Simulation summary

formula	space group	system	method	result
GeO8Zr3	I4/mmm, No. 139	-	r²SCAN	crystallographic density Dx 6.224 g/cm³; mean distance to the closest neighbouring atom 2.134 Å; unit-cell edge length a 5.023 Å; c 10.03 Å; average distance from the Ge site to its 8 nearest neighbors 2.114 Å
InGaAlSb3	P3m1	-	PET-MAD-S 1.6 (machine-learned potential)	average volume per atom 31.1 Å3/atom
AlFe3H	Pm-3m, No. 221	uniaxially strained by -2.4% along [110]	MACE-MPA-0 (machine-learned potential)	strain energy per atom 4.742 meV per atom; applied uniaxial stress (σ > 0 for tension) -6.690 GPa
BaCuO4Sn	I4mm, No. 107	-	MACE-MPA-0 (machine-learned potential)	average volume per atom 14.0 Å3/atom
Ba2O9SrTi3	P4/mmm, No. 123	-	GGA-PBE	unit-cell edge length a 3.992 Å; c 11.97 Å; crystallographic density Dx 5.654 g/cm³; mean distance to the closest neighbouring atom 2.151 Å; shortest O–neighbor distance in the first coordination shell 1.945 Å; maximum first-shell O–neighbour separation r_max 2.025 Å
Se8SnTaTi2	P2/m, No. 10	shear strain of +1.12% between the [100] and [010] directions	PBE+D3(BJ)	DOS within ~0.4 eV of EF 0.368 states/eV per atom; strain energy per atom 0.346 meV per atom; shear component of the stress tensor 0.437 GPa
anti-Ruddlesden-Popper Ca4OSb2	I4/mmm, No. 139	biaxially strained by +1.6% in the (001) plane, cell otherwise fixed	PBE+D3(BJ)	hole effective mass (harmonic mean over directions) 0.313 m0; strain energy per atom 5.129 meV per atom; mean biaxial stress (tension positive) 1.958 GPa
LuNaSSe	I41md, No. 109	-	GGA-PBE	unit-cell edge length a 5.612 Å; c 11.71 Å; crystallographic density Dx 5.565 g/cm³; mean distance to the closest neighbouring atom 2.732 Å; shortest S–neighbor distance in the first coordination shell 2.657 Å; maximum first-shell S–neighbour separation r_max 3.000 Å